DFT results

Q: What does vdW-DF-cx give for Ag3Zn4Al4 (P-1, no. 2)?
A: The DOS near EF (about ±0.4 eV) is 0.301 states/eV per atom.

Task: estimate the HSE06 result for Sn substituting for Ge in Y4Ir7Ge6 (Im-3m) (8.33% Sn).
Answer: DOS near EF (about ±0.4 eV) 0.283 states/eV per atom

Task: estimate the HSEsol result for FrRbO4 (C2/m) (remark: doubtful: the cell isn't fully relaxed).
Answer: DOS near EF (about ±0.4 eV) 0.761 states/eV per atom

Q: What does r2SCAN give for the N_i^{×} defect in Cr8Co (I4/mmm, no. 139) (calculated in a cell of 27 atoms)?
A: The DOS near EF (about ±0.4 eV) is 0.798 states/eV per atom, the DOS spin polarization near EF is -1.40 %, the total spin moment ms of the cell is 7.108 μB and the maximum local spin moment is 1.675 μB.

Q: What does r2SCAN give for Pd6AuSn12 (R-3, no. 148) (remark: doubtful)?
A: The DOS near EF (about ±0.4 eV) is 0.460 states/eV per atom.

Task: estimate the optB88-vdW result for LiZr3 (I4/mmm, no. 139).
Answer: DOS near EF (about ±0.4 eV) 1.044 states/eV per atom

Task: estimate the PBEsol result for Fe2CoNi3 (Cmmm, no. 65).
Answer: DOS near EF (about ±0.4 eV) 0.829 states/eV per atom, DOS spin polarization near EF -48.81 % and maximum local spin moment 2.693 μB

Task: estimate the optB88-vdW result for Bi3Se4 (R-3m, no. 166).
Answer: DOS near EF (about ±0.4 eV) 0.368 states/eV per atom

Q: What does SOGGA give for RhCo5Ni (Cm, no. 8)?
A: The DOS near EF (about ±0.4 eV) is 1.225 states/eV per atom, the DOS spin polarization near EF is -49.29 % and the maximum local spin moment is 1.768 μB.

Q: What does HSE06+D3(BJ) give for Mo3VSe8 (Pmm2, no. 25)?
A: The DOS near EF (about ±0.4 eV) is 0.193 states/eV per atom.

Q: What does r2SCAN+rVV10 give for Ni3Fe (P4/mmm, no. 123)?
A: The DOS near EF (about ±0.4 eV) is 0.907 states/eV per atom, the DOS spin polarization near EF is -69.02 % and the maximum local spin moment is 2.970 μB.
Measurements on Ni3Fe (phase not stated) find an ordered moment of 2.97 μB (for Fe, ordered alloy, order about 0.9 assumed, neutron diffraction).

Task: estimate the MS-PBEl result for the Hf_Ti defect (next to 1 Ru) in Ti4TaRu (C2/m, no. 12) (sublattice concentration 1/24).
Answer: DOS near EF (about ±0.4 eV) 1.123 states/eV per atom